Calculated properties

vdW-DF3-opt1 gives ordered HgTe$_{0.5}$Se$_{0.5}$ in P-4m2 a volume of 32.3 Å³ per atom.

GGA-PBEsol gives CuHg$_2$GaSe$_4$ in I-4 (remark: without LO-TO splitting) a top optical phonon of 238 cm⁻¹.